Calculated properties

Formula  Case  Method  Remark  Result
T-phase (P42/nmc) ZrO2 (101) film with 5 layers of metal ions and vacuum on both sides  NH3 adsorbed on both surfaces at 3 per 45 Å² each, indexed to lattice parameters 3.6, 3.6 and 5.2 Å  one-shot HSE06 on r2SCAN+rVV10 orbitals and geometries  this method missed its lab check; it may have no barrier to the lower form; sensitive to the arrangement of H; only metastable; the k-mesh can miss a band edge  ionization energy from the bulk VBM averaged over both surfaces 6.27 eV
freestanding HfO2 membrane with (111) faces and 8 cation layers, derived from the monoclinic P21/c polymorph  zero adsorbate coverage  r2SCAN+rVV10  not checked against measurements; the k-mesh can miss a band edge  energy from the valence band maximum to the vacuum level (average of both surfaces) 7.18 eV; E_vac − E_CBM averaged over both faces 2.77 eV; computed band gap (counting any surface states) 4.4 eV